Formula, Space group, Case, Theory, Mean ε_trans [%]
trigonal EuAl2Si2 (europium aluminum silicide), "P-3m1, no. 164", under uniaxial strain of +1.5% in the [0001] direction, DFT-PBE, -0.281
Zr4WC5, R-3m, +1.2% uniaxial strain along [0001], DFT-PBEsol, -0.300